| compound | symmetry | method | absorption cross section per particle volume (C_abs/V) for a small sphere immersed in water, 400 to 700 nm [μm²/μm³] | absorption cross section per particle volume (C_abs/V) for a small sphere immersed in water, 700 to 1350 nm [μm²/μm³] |
|---|---|---|---|---|
| Zr₅Sb₃S | P6₃/mcm, no. 193 | r²SCAN | 18 | 4.4 |
| Sc-Pd-Au-In compound Sc₃PdAuIn₃ | P-6, no. 174 | r²SCAN | 18 | 4.6 |
| AgSb (silver antimonide) | Cmcm, no. 63 | r2SCAN+rVV10 | 18 | 2.6 |
| Sr-Cu-Ga-Al compound SrCu₂GaAl | Imm2, no. 44 | r²SCAN | 22 | 4.9 |
| BaCuSn₂S₄ (barium copper tin sulfide) | Cmcm, no. 63 | r²SCAN | 5.6 | 5.9 |
| MgZnAl3 | P21/m | r²SCAN | 4.7 | 1.3 |
| Ta-Cu-Zn compound Ta₂CuZn | P4mm, no. 99 | r²SCAN | 15 | 4.9 |
| Pd₆CuTe (palladium copper telluride) | C2/m, no. 12 | r²SCAN | 18 | 4.0 |
| Rh₄Cu₂B₃ (rhodium copper boride) | Amm2, no. 38 | r²SCAN | 16 | 5.9 |
| Zr-W-Al compound ZrWAl | Imma, no. 74 | r²SCAN | 15 | 4.1 |
| Ti₂AlB₂ (titanium aluminum boride) | Cmmm, no. 65 | r²SCAN | 12 | 5.3 |
| SmScSi (samarium scandium silicide) | I4/mmm, no. 139 | r²SCAN | 17 | 4.6 |